{"compound": "MnFe3", "space_group": "Pmm2", "system": "biaxially strained by +1.6% in the (010) plane, cell otherwise fixed", "method": "PW91", "density of electronic states g(E) within roughly 0.2 eV on either side of the Fermi level [states/eV per atom]": 1.144, "average vF [10⁵ m/s]": 2.974, "strain energy per atom [meV per atom]": 9.608, "average of the two in-plane principal stresses (tension taken as positive) [GPa]": 9.578}
{"compound": "nickeline (NiAs)", "space_group": "P63/mmc", "method": "DFT-PBE", "density of electronic states g(E) within roughly 0.2 eV on either side of the Fermi level [states/eV per atom]": 0.599, "average vF [10⁵ m/s]": 5.294, "Drude plasma energy ħω_p averaged over directions [eV]": 6.381, "Drude plasma frequency for light polarized in the basal plane [eV]": 6.346, "Drude plasma frequency for light polarized along c [eV]": 6.450, "directionally averaged resistivity–mean free path product [10⁻¹⁶ Ω m²]": 8.164}
{"compound": "KAsTe2", "space_group": "P4/mbm", "method": "WC", "density of electronic states g(E) within roughly 0.2 eV on either side of the Fermi level [states/eV per atom]": 0.698}
{"compound": "Cu3Sn", "space_group": "Pmmn", "system": "biaxially strained by +1.6% in the (001) plane, cell otherwise fixed", "method": "DFT-PBE", "density of electronic states g(E) within roughly 0.2 eV on either side of the Fermi level [states/eV per atom]": 0.284, "strain energy per atom [meV per atom]": 4.948, "average of the two in-plane principal stresses (tension taken as positive) [GPa]": 3.469}